First-principles data

compound, space group, method, result
zirconium(IV) nitride (Zr3N4), R-3m, DFT-r2SCAN, rms displacement along one axis at 0 K (Zr) 0.035 Å; rms displacement along one axis at 0 K (N) 0.054 Å
ytterbium(II) chloride (YbCl2), Pbca, DFT-r2SCAN, rms displacement along one axis at 0 K (Yb) 0.039 Å; rms displacement along one axis at 0 K (Cl) 0.059 Å
thallium manganese fluoride (TlMnF3), Pm-3m, r²SCAN+U, rms displacement along one axis at 0 K (Tl) 0.045 Å; rms displacement along one axis at 0 K (Mn) 0.043 Å; rms displacement along one axis at 0 K (F) 0.076 Å
SrSc3(BO3)4, R32, DFT-r2SCAN, rms displacement along one axis at 0 K (Sr) 0.044 Å; rms displacement along one axis at 0 K (Sc) 0.044 Å; rms displacement along one axis at 0 K (B) 0.054 Å; rms displacement along one axis at 0 K (O) 0.060 Å
Ti6C3N2, C2/m, DFT-r2SCAN, rms displacement along one axis at 0 K (Ti) 0.036 Å; rms displacement along one axis at 0 K (C) 0.050 Å; rms displacement along one axis at 0 K (N) 0.049 Å
NiSbF5, P-1, r²SCAN+U, rms displacement along one axis at 0 K (Ni) 0.043 Å; rms displacement along one axis at 0 K (Sb) 0.041 Å; rms displacement along one axis at 0 K (F) 0.067 Å
NiSnTeO6, P-31c, r²SCAN+U, rms displacement along one axis at 0 K (Ni) 0.037 Å; rms displacement along one axis at 0 K (Sn) 0.029 Å; rms displacement along one axis at 0 K (Te) 0.027 Å; rms displacement along one axis at 0 K (O) 0.052 Å
Zn2HfO4, C2/m, DFT-r2SCAN, rms displacement along one axis at 0 K (Zn) 0.043 Å; rms displacement along one axis at 0 K (Hf) 0.029 Å; rms displacement along one axis at 0 K (O) 0.055 Å
HfS2, P21/m, DFT-r2SCAN, rms displacement along one axis at 0 K (Hf) 0.032 Å; rms displacement along one axis at 0 K (S) 0.048 Å
cadmium metavanadate (CdV2O6), C2/m, DFT-r2SCAN, rms displacement along one axis at 0 K (Cd) 0.040 Å; rms displacement along one axis at 0 K (V) 0.039 Å; rms displacement along one axis at 0 K (O) 0.064 Å
AgMn2InS4, I-42m, DFT-r2SCAN, rms displacement along one axis at 0 K (Ag) 0.055 Å; rms displacement along one axis at 0 K (Mn) 0.052 Å; rms displacement along one axis at 0 K (In) 0.043 Å; rms displacement along one axis at 0 K (S) 0.054 Å
scandium oxybromide (ScOBr), Pmmn, r²SCAN+rVV10, rms displacement along one axis at 0 K (Sc) 0.042 Å; rms displacement along one axis at 0 K (O) 0.054 Å; rms displacement along one axis at 0 K (Br) 0.052 Å